| crystal | space group | case | functional | remark | result |
|---|---|---|---|---|---|
| (100) surface of β-ZrF4 | - | ligand transfer F* + TiCl4 → Cl* + TiFCl3, which hands Cl to a top Zr atom (originally bonded to 6 F), 1.54 nm² surface cell | r2SCAN+rVV10 | - | length of the Cl–Zr bond formed in the reaction, in the product geometry 2.32 Å |
| surface reaction RuCl(CO)_ads → RuCl_ads + CO_ads on RuAl(100), Al termination | - | - | r2SCAN+rVV10//rev-vdW-DF2 | the same calculation in rev-vdW-DF2 missed its lab check | intrinsic activation energy of the surface step, from the adsorbed reactant 1.68 eV |
| ZrF4 adsorbed on Si-terminated ZrSi2(021) (axes c < a < b) | - | - | rev-vdW-DF2 | - | minimum adsorbate–surface Zr–Si distance 2.77 Å; shortest zirconium-zirconium bond from adsorbate to surface 3.49 Å; minimum adsorbate–surface F–Zr distance 2.21 Å; longest Zr-F bond length in the adsorbate 2.10 Å |
| ZnO | - | tin–vacancy defect pair (Sn_Zn–V_O), charge +2, atom: Sn with 3 O at 2.06 to 2.07 Å, part of the defect | r²SCAN | - | net Bader charge on Sn in the ground state 1.38 e |
| solid Mn(CO)5I | - | molecular crystal, space group Cmcm, 2 formula units per primitive cell | PBE0-D4//rev-vdW-DF2 | the same calculation in rev-vdW-DF2 missed its lab check on differences between like compounds | sublimation energy excluding zero-point and thermal contributions 82.8 kJ/mol; solid-to-gas enthalpy change at 298 K 78.1 kJ/mol; ΔE_disp (D4 part of the static sublimation energy) 83.6 kJ/mol |
| beta-Si3N4 | - | oxygen–oxygen defect pair (O_N–O_N), charge 0, on the N site with 3 Si at 1.73 to 1.74 Å, atom: Si with 1 O at 1.61 Å, 2 N at 1.73 to 1.74 Å and 1 Si at 2.27 Å, 1.6 Å from the defect | HSE06 ΔSCF on r2SCAN geometries | such values missed their lab check; the frozen core may make Si's shifts 10 to 20% too large | Si 2p binding energy shift with respect to the pristine bulk -0.62 eV |
| bixbyite In2O3 | Ia-3 | C on O's site next to Ge on In's site, charge +3, C1 symmetry | HSE06 at r2SCAN's lattice | - | mean separation of the defect's carbon atom from 2 neighbouring oxygen atoms 1.277 Å |
| borosilicate glass with an atomic ratio B:Si = 4:15 (modeled as Si30B8O72) | - | reaction Si-O + H2O → Si-OH + H-O of one molecule with one Si-O bond, at one 1.63 Å bond picked for a low transition state and for a low product, with the attacked Si bonded to 4 O, and the leaving O to 1 B and 1 Si at an angle of 137° to the bond | transition-state theory on r2SCAN+rVV10 | not checked against measurements; the glass is a bond-switching model; no tunnelling or back reaction | log₁₀ A (pre-exponential factor A in s⁻¹, with zero-point correction, 25 °C) 13.0; log10 of the rate constant in s⁻¹ from the pre-reaction complex at 400 °C 7.9; log10 of the reaction rate per bond in s⁻¹ at 400 °C, in equilibrium with the gas at 1 bar 2.0; log₁₀ A (pre-exponential factor A in s⁻¹, with zero-point correction, 400 °C) 12.2; log10 of the rate constant in s⁻¹ from the pre-reaction complex at 900 °C 9.4; log10 of the reaction rate per bond in s⁻¹ at 900 °C, in equilibrium with the gas at 1 bar 3.3 |
| Al(iBu)3 adsorbed on hydroxylated α-Al2O3(0001), with 15.3 bridging OH per nm² | - | molecularly adsorbed at 0.73 per nm² | r2SCAN+rVV10 | - | adsorption-induced deformation energy of the surface 0.43 eV; ΔE_def of the adsorbate 0.93 eV; interaction energy between the deformed adsorbate and the deformed surface -3.18 eV; ΔE_c,nl on adsorption (nonlocal dispersion term) -0.81 eV |
| Au | Fm-3m | Fe on Au's site | r2SCAN + defect scattering theory | spin-orbit coupling would change it; the functionals differ widely | Δρ_0/c in the dilute limit 3.21 μΩ cm per at.% |
| OH on Ir(111) bearing a (2×2) quarter layer of O at fcc sites | - | molecularly adsorbed at 0.98 per nm² | RPBE | - | shortest O-Ir bond length between adsorbate and surface 1.98 Å |
| gas-phase reaction InMe2(SiH3) → InMe(SiH3) + Me | - | - | r2SCAN-D4//PBE0-D3(BJ) | not checked against measurements | reaction enthalpy for bond cleavage at 298 K 235.6 kJ/mol |
| CaTiO3 (perovskite, 8 f.u.) with 1 N-for-O and 1 F-for-O substitutions | - | most favorable arrangement found, cell and ions relaxed, space group P1, referred to pseudo-cubic axes a ≤ b ≤ c | LDA | not checked against measurements; functionals disagree on how polar it is; includes local shifts around the defects | site-averaged Ti polar displacement δ_a 0.016 Å; average polar shift of Ti in the b direction 0.014 Å; mean polar off-centring of titanium along the c axis 0.001 Å; ionic polarisation (point-charge model, formal valences) 0.8 μC/cm² |
| (Mg, O)-codoped zb-GaN (Mg on 8.33% of cation sites, O on 8.33% of anion sites) | - | stress-free, Ga44Mg4N44O4 SQS supercell, one configuration | r²SCAN | not checked against measurements | ΔE relative to wurtzite 8.8 meV per formula unit |
| C2H2 adsorbed on Si-terminated PtSi(011) (axes b < a < c) | - | - | detailed balance with unit sticking on rev-vdW-DF2 | this method missed its lab check on binding energies | log10 of the rate constant for desorption in s⁻¹ at 200 °C -6.7; log10 of the rate constant for desorption in s⁻¹ at 300 °C -2.6; log10 of the rate constant for desorption in s⁻¹ at 400 °C 0.3 |
| antiparallel bilayer of GaSe-type AlS on H-MoTe2 midway between AbA BaaB and AbA CbbC stacking | - | atomic planes listed from the bottom, A/B/C for anions, layers strained to share one in-plane unit cell | rev-vdW-DF2 | not checked against measurements | potential step (top vacuum minus bottom vacuum) 55.2 mV |
| reaction TiCpCl3(g) + 15/2 [AlH(CH3)2]2(g) → Al3Ti(s) + AlCp(g) + 10 Al(CH3)3(g) + AlCl3(g) + 15/2 H2(g) | - | - | optB88-vdW//rev-vdW-DF2 | this method missed its lab check, putting depositions too far uphill | reaction energy from total electronic energies 6.63 eV; Gibbs free energy of reaction at 200 °C and 1 bar partial pressure of each gas -1.37 eV; Gibbs free energy of reaction at 300 °C and 1 bar partial pressure of each gas -2.89 eV; Gibbs free energy of reaction at 400 °C and 1 bar partial pressure of each gas -4.41 eV |
| seventh intermediate in the aqueous cleavage of the Si-N bond of Si(OSiH3)(NH2)2-NHSiH3 (a cluster model of silicon oxynitride) by water (helped by H3PO4) | - | 3 further explicit waters, etchant at 1 mol/L, associative path; at this point: adduct | ωB97M-V/SMD//B3LYP-D4 | - | Wiberg bond order (WBO) of the silicon–nitrogen bond to the leaving group 0.44; IAO charge on the central Si atom 1.79 e; leaving N atom charge (IAO) -0.94 e |
| gas-phase reaction [CH3][N]1[SiH]2[N]([CH3])[C]12[CH3] → [CH3][N]1[Si]2[N]([CH3])[C]12[CH3] + H | - | - | RPBE//PBE0-D3(BJ) | not checked against measurements | enthalpy of reaction at 298 K 277.7 kJ/mol |
| clean (100)-oriented TiN surface | - | reaction nPrCOOH → C4H7O2* + H* (by O-H scission, with the H going to the surface's N; nPrCOOH = butanoic acid), 1.16 nm² supercell | rev-vdW-DF2//r2SCAN+rVV10 | not checked against measurements | E(adsorbed products) − E(separated reactants) -1.62 eV |
| *CH2CHCHCO → *CHCHCHCO + *H over Rh(211) | - | - | rev-vdW-DF2 | - | TS C···H distance (bond cleavage) 1.52 Å; magnitude of the imaginary frequency at the transition state in the rigid-slab approximation 783 1/cm; net Bader charge of the adsorbate at the transition state -0.55 e; zero-point energy correction to the forward activation energy -0.19 eV |
| Ba-substituted TiO2 in the brookite phase (1 Ba replacing Ti, 1 O vacancy, 16-f.u. cell) | - | most favorable arrangement found, P1 symmetry, no external stress | r2SCAN+rVV10 | not checked against measurements; the brookite cell is partly reconstructed; the brookite cell's phonons weren't tested | average length of the bonds to titanium 1.931 Å; effective number of nearest neighbors around Ti 5.4; average length of the bonds to barium 2.622 Å; effective number of nearest neighbors around Ba 6.8 |
| cyclopentadienyl dissociation to cyclo[CCHCHCHCH] + H on NiAl(110) (Al/Ni-terminated, all species adsorbed) | - | - | optB88-vdW//rev-vdW-DF2 | not checked against measurements | reaction energy with each species adsorbed separately 0.28 eV |
| interstitial O in a stack of orthorhombic Hf0.5Zr0.5O2 between W(001) electrodes | - | 1.6 Å from the electrode's outer plane at interface 2, 7.5×10¹³ per cm² | HSE06 | one site in one model; not checked against measurements | formation energy with E_F at the electrode Fermi level, relative to O2 molecules -4.74 eV |